DFT results

Crystal & Symmetry & Method & Result \\
\hline
BaGd2PdO5 & P4/mbm & hybrid DFT (HSE06) & calculated smallest direct band-gap energy Eg,dir 4.08 eV \\
MgSHCl & P63mc & hybrid DFT (HSE06) & calculated smallest direct band-gap energy Eg,dir 4.82 eV; calculated band-gap energy (incl. SOC) 4.79 eV \\
CrLiK2Br6 & P-3m1 & hybrid DFT (HSE06) & calculated smallest direct band-gap energy Eg,dir 3.11 eV \\
NpIn3Y2Te6 & C2/m & hybrid DFT (HSE06) & calculated smallest direct band-gap energy Eg,dir 0.38 eV \\
AgScTiS4 & Imma & hybrid DFT (HSE06) & calculated smallest direct band-gap energy Eg,dir 0.64 eV; calculated band-gap energy (incl. SOC) 0.63 eV; calculated direct gap Eg,dir with spin-orbit coupling included 0.63 eV \\
CsNaLiBr3 & Cmcm & hybrid DFT (HSE06) & calculated smallest direct band-gap energy Eg,dir 5.77 eV; calculated band-gap energy (incl. SOC) 5.59 eV; calculated direct gap Eg,dir with spin-orbit coupling included 5.59 eV \\
Cu3ZnP4O14 & P21/c & DFT (r2SCAN) & calculated smallest direct band-gap energy Eg,dir 1.20 eV \\
AuRb5Sb2 & R-3m & r²SCAN+rVV10 & calculated smallest direct band-gap energy Eg,dir 1.50 eV; calculated band-gap energy (incl. SOC) 1.17 eV \\
MnPo2O6 & P21/c & r²SCAN+U & calculated smallest direct band-gap energy Eg,dir 2.49 eV; calculated band-gap energy (incl. SOC) 2.16 eV \\
HfThN2Se & P21/m & DFT (r2SCAN) & calculated smallest direct band-gap energy Eg,dir 2.97 eV; calculated band-gap energy (incl. SOC) 2.54 eV \\
Ta2AgLaO7 & I-4m2 & DFT (r2SCAN) & calculated smallest direct band-gap energy Eg,dir 1.87 eV; calculated band-gap energy (incl. SOC) 1.68 eV \\
LaCeGeCl2 & P3m1 & hybrid DFT (HSE06) & calculated smallest direct band-gap energy Eg,dir 0.79 eV \\
CeBa2Cs3O6 & C2/m & hybrid DFT (HSE06) & calculated smallest direct band-gap energy Eg,dir 0.36 eV \\
Ca2NiNbO6 & P21/m & hybrid DFT (HSE06) & calculated smallest direct band-gap energy Eg,dir 0.66 eV \\
CrLiPO4 & P21/m & hybrid DFT (HSE06) & calculated smallest direct band-gap energy Eg,dir 4.26 eV \\
VSnCl6 & P-31c & r²SCAN+U+rVV10 & calculated smallest direct band-gap energy Eg,dir 1.27 eV; calculated band-gap energy (incl. SOC) 1.24 eV \\